Compound & Space group & Method & Remark & Formation energy per atom [eV atom⁻¹] & measured \\
\hline
orthorhombic C5H7I2N5 & Pnma, No. 62 & LDA & doubtful: it includes the strain energy of another functional's geometry & -0.35 & - \\
trigonal SrSiNbVO8 & P3, No. 143 & mBEEF & - & -2.91 & - \\
NbMoGa6 & P4/mmm & HSE06 & - & -0.26 & - \\
tetragonal Pb3HgS4 & P4/mmm, No. 123 & vdW-DF3-opt2 & doubtful: it includes the strain energy of another functional's geometry & -0.51 & - \\
chalcopyrite cadmium silicon arsenide & - & MS1 & - & -0.12 & formation enthalpy -74.5 kJ/mol, or -0.193 eV/atom \\
orthorhombic AuGaSe2 & Ibam, No. 72 & rev-vdW-DF2 & - & -0.18 & - \\
Mg2TiO4 & P4122 & r2SCAN & - & -3.22 & Mg2TiO4 (Fd-3m): formation enthalpy -2164 kJ/mol (298 K) \\
La2TiN2S2 & I4/mmm & revTPSS & doubtful: it includes the strain energy of another functional's geometry & -1.96 & - \\
orthorhombic molybdenum diphosphide & Cmc21, No. 36 & HSE06 & - & -0.62 & - \\
tetragonal Mg2Cd3S4Se & I-4m2, No. 119 & PBEsol & - & -0.90 & - \\
Pt5S8Se2 & P-3m1 & LDA & doubtful: it includes the strain energy of another functional's geometry & -0.49 & - \\
IrCo2PdGa4 & R-3m & HSE06 & doubtful & -0.51 & - \\
trigonal SrPb2Te3 & P-3m1, No. 164 & HSE06 & - & -0.95 & - \\
RhCo7 & P-6m2 & HSE06 & doubtful: it includes the strain energy of another functional's geometry & -0.07 & - \\
hexagonal Pd7AuIn4 & P-6m2, No. 187 & PET-OMat-S (machine-learned potential) & - & -0.44 & - \\
monoclinic Pb2Sn2MgCdS6 & C2, No. 5 & r2SCAN & - & -0.72 & - \\